We ran DFT (r2SCAN) on YC2 in contact with AlGaAs2 (001) and found that its areal energy density of the interface is 0.39 J m⁻².
We ran DFT (r2SCAN) on MgGa2 in contact with AlGaAs2 (001) and found that its areal energy density of the interface is 0.54 J m⁻².